α-quartz SiO$_2$ (space group P3$_2$21), Pt interstitial, charge +2, atom: O with 2 Si at 1.69 Å and 1 Pt at 2.00 Å, 2.0 Å from the defect by HSE06 ΔSCF on r2SCAN geometries (remark: such values missed their lab check) => change in oxygen 1s binding energy from its perfect-crystal value 3.52 eV
InGaZnO$_4$ (space group P2/m), Hf at the In position, Ga and Zn ordered in rows, charge +1, on the In site with 6 O at 2.17 to 2.23 Å, atom: O with 1 Ga at 1.88 Å, 2 Zn at 2.00 Å and 1 Hf at 2.33 Å, 2.3 Å from the defect by r2SCAN ΔSCF (remark: such values missed their lab check) => ΔE$_B$(O 1s) relative to the same site in the perfect lattice 0.37 eV, O 1s core-level shift with respect to the site-averaged pristine bulk value 0.45 eV, O 1s initial-state CLS vs. the equivalent site in defect-free bulk 0.40 eV, final-state contribution to the O 1s core-level shift relative to the same site in the perfect crystal -0.03 eV
overlayer of Al$_2$O$_3$ on (001)-oriented In$_{0.5}$Ga$_{0.5}$As terminated by cations, O atom (bonded to 4 Al at 1.76 to 2.28 Å; 6.3 Å into the amorphous Al2O3 from the interface) in a stack by r2SCAN ΔSCF on HSE06 geometries (remark: atoms' shifts narrowly missed their lab check; one small model of the interface; the alloy is an ordered stand-in) => E$_B$ − ⟨E$_B$⟩ for O 1s (average taken inside the amorphous Al$_2$O$_3$) -0.39 eV
amorphous In-Ga-Zn oxide (In:Ga:Zn = 4:2:3), O atom (neighbours Ga at 1.89 Å (which has 4 O), Zn at 1.97 Å (4 O), In at 2.13 Å (5 O), In at 2.21 Å (5 O); 2.91 Å from the defect) at an O vacancy (charge +2; the missing O was bonded to 1 In, 1 Ga and 2 Zn; nearest metals Zn at 2.1 Å, In at 2.5 Å, Ga at 2.6 Å, Zn at 2.7 Å and Zn at 3.5 Å) by HSE06 ΔSCF on r2SCAN geometries (remark: not checked against measurements; a learned potential made the glass; includes a lasting rearrangement of the glass; without the cell's charged background, about 0.2 eV higher per unit of positive charge) => oxygen 1s core-level binding energy minus its mean value in the film without defects 1.43 eV
hydroxylated m-HfO$_2$($\bar{1}$11) slab with 2.3 singly coordinated and 2.3 bridge-bonded OH groups per nm² of surface, O atom (bonded to H and C, and to Hf of the surface; donating an H bond to O) of intact adsorbed iPrOH, surface coverage 0.76 nm⁻² by PBEsol ΔSCF on r2SCAN+rVV10 geometries (remark: not checked against measurements) => core-level O 1s binding-energy shift (relative to O bonded to H and C in gaseous iPrOH) -0.93 eV
chlorine-passivated Si(100)-2×1 surface with a single Cl on every dimer atom, O atom (bonded to 2 Si of the surface) of reacted H2O2 (split into H2O (with no bond to the surface) and O (on Si)), surface coverage 0.85 nm⁻² by PBEsol ΔSCF on r2SCAN+rVV10 geometries (remark: not checked against measurements; other products may be lower) => shift in oxygen 1s binding energy from that of oxygen bonded to hydrogen and oxygen in H$_2$O$_2$ vapor -3.99 eV
pristine RuAl (110) facet, O atom (in Cl2MoO2; bonded to Mo, and to Al and 2 Ru of the surface) of reacted MoO2Cl2 (split into Cl2MoO (on Al and Ru) and O (on Al and Ru)), surface coverage 1.00 nm⁻² by RPBE ΔSCF on r2SCAN+rVV10 geometries (remark: not checked against measurements; other products may be lower) => chemical shift of the oxygen 1s binding energy relative to oxygen bonded to molybdenum in MoO$_2$Cl$_2$ vapour, corrected by adding the work function of the adsorbate-free surface -3.53 eV
aluminum-doped HfO$_2$/SiO$_2$ on (001) silicon, O atom (bonded to 2 Si at 1.62 to 1.63 Å with an angle of 143°; 3.3 Å from the defect's centre; 1.0 Å into the amorphous SiO2 from the Si/SiO2 interface at the channel's lower face) at a Si dangling bond (backed by three Si) (charge +1; 1.0 Å into the Si from the Si/SiO2 interface at the channel's lower face) in a stack by HSE06 ΔSCF (remark: atoms' shifts narrowly missed their lab check; one small model of the interface) => O 1s XPS peak shift on the binding-energy scale, measured from the mean position inside the defect-free amorphous SiO$_2$ covering the top of the channel -0.38 eV